Simulation summary

## In2NP (space group #156), biaxial ε∥ = +0.75%, (0001) plane
HSE06 results
energy relative to the unstrained structure: 1.131 meV/atom
average in-plane stress (σxx + σyy)/2 (tensile > 0): 1.210 GPa

## zircon-type BiVO4, biaxial ε∥ = +0.8%, (001) plane
MACE-MPA-0 (machine-learned potential) results
energy relative to the unstrained structure: 0.935 meV/atom
average in-plane stress (σxx + σyy)/2 (tensile > 0): 1.235 GPa

## InSnF5 (indium tin fluoride) (space group #71), biaxial ε∥ = +0.75%, (001) plane
r2SCAN results
energy relative to the unstrained structure: 0.710 meV/atom
average in-plane stress (σxx + σyy)/2 (tensile > 0): 0.724 GPa

## hcp Mg, uniaxial [11-20] strain of -2.4%
CHGNet 0.3.0 (machine-learned potential) results
energy relative to the unstrained structure: 1.139 meV/atom
uniaxial tensile stress (negative in compression): -0.637 GPa

## SnCdTe2 (tin cadmium telluride) (space group #156), biaxial ε∥ = +3%, (0001) plane
rVV10 results
energy relative to the unstrained structure: 9.721 meV/atom
average in-plane stress (σxx + σyy)/2 (tensile > 0): 1.331 GPa

## tetragonal PdO (space group #131), uniaxial [001] strain of +3%
optB86b-vdW results
energy relative to the unstrained structure: 6.086 meV/atom
uniaxial tensile stress (negative in compression): 5.327 GPa

## NaCuC2 (sodium copper carbide) (space group #123), [100] axis strained by +1%, remaining dimensions unchanged
r2SCAN+D4 results
energy relative to the unstrained structure: 0.245 meV/atom
uniaxial tensile stress (negative in compression): 0.462 GPa

## ordered W0.5Mo0.5S1.5Se0.5 (space group #156), uniaxial [0001] strain of +3.6%
LDA results
energy relative to the unstrained structure: 2.434 meV/atom
uniaxial tensile stress (negative in compression): 1.344 GPa

## stannite Cu2ZnGeS4, uniaxial [001] strain of +2.4%
r2SCAN results
energy relative to the unstrained structure: 2.118 meV/atom
uniaxial tensile stress (negative in compression): 1.564 GPa

## α-Ti (space group P63/mmc), -1.6% uniaxial strain along [1-100]
MEAM (force field) results
energy relative to the unstrained structure: 1.753 meV/atom
uniaxial tensile stress (negative in compression): -1.998 GPa

## LiLa2NbO6 (lithium lanthanum niobium oxide) (space group #14), applied [001]–[010] shear of +4.5%
r2SCAN+rVV10 results
energy relative to the unstrained structure: 5.527 meV/atom
shearing stress: 3.089 GPa

## GaAs (gallium arsenide), applied [001]–[110] shear of +2.25%
GFN1-xTB (tight binding) results
energy relative to the unstrained structure: 1.367 meV/atom
shearing stress: 0.819 GPa

## InAl3N3P (space group Pm), -2.25% biaxial strain in the (001) plane
SevenNet-0+D3(BJ) (machine-learned potential) results
energy relative to the unstrained structure: 7.790 meV/atom
average in-plane stress (σxx + σyy)/2 (tensile > 0): -4.006 GPa

## SrO2 (space group Immm), +1% uniaxial strain along [100]
MACE-MPA-0+D3(BJ) (machine-learned potential) results
energy relative to the unstrained structure: 0.452 meV/atom
uniaxial tensile stress (negative in compression): 0.936 GPa

## ilmenite-type LiNbO3 (space group #148), biaxial ε∥ = -1%, (11-20) plane
CHGNet 0.3.0 (machine-learned potential) results
energy relative to the unstrained structure: 0.723 meV/atom
average in-plane stress (σxx + σyy)/2 (tensile > 0): -0.992 GPa

## Sc2S (scandium sulfide) (space group #129), biaxial ε∥ = +1.5%, (100) plane
PET-OMat-S (machine-learned potential) results
energy relative to the unstrained structure: 2.775 meV/atom
average in-plane stress (σxx + σyy)/2 (tensile > 0): 1.448 GPa